{"formula": "formation of CH₃C(O)CC(CH₃)O* and H* from acac* on the Ir(211) slab", "case": "acac: acetylacetonate", "xc": "harmonic transition-state theory on rev-vdW-DF2", "remark": "this method missed its lab check on barriers", "log10 of the forward rate constant in s⁻¹ at 200 °C": 8.3, "log10 of the forward rate constant in s⁻¹ at 300 °C": 9.2, "log10 of the forward rate constant in s⁻¹ at 400 °C": 9.8, "log10 of the reverse rate constant in s⁻¹ at 300 °C, per site at unit coverages": 4.9}
{"formula": "amorphous indium gallium zinc oxide with an atomic ratio of In:Ga:Zn = 4:2:3", "case": "In atom (bonded to 4 O; 3.39 Å from the defect) at an O vacancy (charge +2; the missing O was bonded to 2 In, 1 Ga and 1 Zn; nearest metals In at 2.0 Å, Zn at 2.3 Å, Ga at 2.3 Å, In at 2.7 Å and In at 3.4 Å)", "xc": "HSE06 on r²SCAN geometries", "remark": "such values missed their lab check, which had only other elements; a learned potential made the glass; the structure isn't a minimum in HSE06", "¹¹⁵In NQCC (C_Q) [MHz]": -182}
{"formula": "interstitial hydrogen in amorphous InGaZnO₄ quenched at 3 K/ps", "case": "model 8 (168 atoms/cell), Fermi level at E_C, reservoir ½H₂", "xc": "DD-PBE0", "remark": "a learned potential made the glass; not checked against measurements", "formation energy of the energetically most favourable site, charge +1 [eV]": -0.56, "E_form at the most stable site (q = -1, hydride only for q = -1) [eV]": 0.24}
{"formula": "amorphous SiO₂ slab terminated with OH at an areal density of 4.1 nm⁻²", "case": "etch step (*O)SiF3 + CH3F(g) → *OCH3 + SiF4(g) (CH3F breaking the last Si-O back bond; once the site has reacted with 2 HF), at the Si atom initially coordinated to three F at 1.56, 1.57 and 1.57 Å and one O at 1.60 Å, breaking the 1.60 Å bond, 1.45 nm² supercell", "xc": "transition-state theory on HSE06-D3(BJ)//r²SCAN+rVV10", "remark": "r2SCAN+rVV10 missed its lab check on barriers; one patch of a glass that a learned potential made; one site of one small amorphous model; the surface is metastable, as it has a lower form", "log base 10 of the number of barrier crossings per second per open site from the gas at 25 °C and 1 Torr": -33.5, "log base 10 of the number of barrier crossings per second per open site from the gas at 250 °C and 1 Torr": -18.4, "log base 10 of the number of barrier crossings per second per open site from the gas at 600 °C and 1 Torr": -10.2, "log₁₀ of the surface reaction rate constant k (s⁻¹) from the adsorbed state at 25 °C": -28.4, "log₁₀ of the surface reaction rate constant k (s⁻¹) from the adsorbed state at 250 °C": -11.4, "log₁₀ of the surface reaction rate constant k (s⁻¹) from the adsorbed state at 600 °C": -2.3}